When SrPdSb in #62 is calculated with PBEsol, the volume per atom is 24.0 Å^3/atom.
We ran r2SCAN on SrThIr<sub>4</sub> in #216 and found that its volume per atom is 18.8 Å^3/atom.
We ran r²SCAN+U on V<sub>3</sub>MoO<sub>6</sub> in #146 (remark: not an altermagnet) and found that its current spin polarization P (maximized over direction) is 0.00 %, its largest altermagnetic band splitting is 0.00 eV and its mean altermagnetic spin-splitting energy ⟨ΔE⟩ is 0.000 eV.
When LiYRuH<sub>6</sub> in #216 is calculated with r2SCAN, the volume per atom is 8.9 Å^3/atom.
We ran r²SCAN+U on the Ag<sub>2</sub>MnF<sub>6</sub> (02-21) surface in #147 (remark: perhaps lowered by a distortion) and found that its surface energy per unit area is 0.32 J m⁻².
When In<sub>4</sub>GeS<sub>4</sub> in #205 is calculated with HSE06, with r²SCAN's spin-orbit correction, the computed cell absorber E<sub>g</sub> is 1.98 eV.
We ran r²SCAN+U on ScWO<sub>4</sub> in #65 and found that its modulus of rigidity (G) is 102 GPa and its Young modulus is 264 GPa.
When GaSiO<sub>3</sub> in #1 is calculated with HSE06, the computed VBM–CBM gap is 4.59 eV.
We ran r2SCAN on K<sub>2</sub>Na<sub>2</sub>Gd<sub>4</sub>Nb<sub>2</sub>O<sub>13</sub> in #15 (remark: the magnetic order is undecided) and found that its magnetic moment is 0.00 μB/atom.
When HfMoO<sub>4</sub> in #65 is calculated with r²SCAN0 (remark: the magnetic order is undecided), the maximum atomic magnetic moment μ<sub>max</sub> is 1.12 μB, the μ<sub>0M</sub> is 0.33 T and the FM stabilisation energy against the most favourable competing order is 0.0 meV per magnetic atom.
We ran r²SCAN+rVV10 on NbBO4 in I41/amd and found that its D<sub>calc</sub> is 5.26 g/cc, its signed distance to the hull of all other phases (positive above) is -73 meV/atom and its cohesive energy per atom is 6.94 eV atom⁻¹. In the lab, it shows a density of 5.27 g/cm³ (zircon type, X-ray density).
When double perovskite Cs<sub>2</sub>AgInF<sub>6</sub> in #225 is calculated with HSE06, with r²SCAN's spin-orbit correction, the computed cell absorber E<sub>g</sub> is 4.04 eV.
We ran r2SCAN on CaAgF5 in P-1 and found that its computed VBM–CBM gap is 0.52 eV.
We ran HSE06 on Zn3In2O6 in P1 and found that its computed E<sub>g</sub>^dir is 2.46 eV, its D<sub>calc</sub> is 6.23 g/cc and its signed distance to the hull of all other phases (positive above) is 37 meV/atom. When Zn3In2O6 (lamellar, wurtzite-type ZnO slabs interspersed with InO3 lamella, R-3m) is measured, the band gap is 2.6 eV.
We ran HSE06 on CaSc<sub>2</sub>Te<sub>4</sub> in #10 and found that its computed VBM–CBM gap is 0.85 eV.
When V<sub>2</sub>GaC in #194 is calculated with r2SCAN, the bulk modulus is 189 GPa.
When the HfNb<sub>2</sub>Mo (010) surface in #71 is calculated with r2SCAN, the work function φ is 4.56 eV.
We ran r2SCAN on Pd<sub>3</sub>Cu<sub>5</sub> in #229 and found that its volume per atom is 12.8 Å^3/atom.
When the NiPdSi<sub>2</sub> (011) surface in #26 (no spin) is calculated with r2SCAN, the surface energy per unit area is 1.63 J m⁻².
We ran r2SCAN on the Y<sub>5</sub>Au<sub>2</sub> (312) surface in #15 and found that its surface energy per unit area is 1.18 J m⁻².
We ran r2SCAN on NaV<sub>3</sub>O<sub>7</sub> in #5 and found that its volume per atom is 12.5 Å^3/atom.
When the SbB<sub>3</sub>O<sub>6</sub> (11-1) surface in #5 is calculated with r²SCAN+rVV10, the surface energy per unit area is 0.87 J m⁻².
When AgPbF<sub>6</sub> in #2 (anion: F) is calculated with r2SCAN, the hydrolysis reaction energy ΔE for HF generation is -1.84 eV per H₂O.
When Y<sub>4</sub>AsS<sub>3</sub> in #139 is calculated with r2SCAN, the volume per atom is 22.0 Å^3/atom.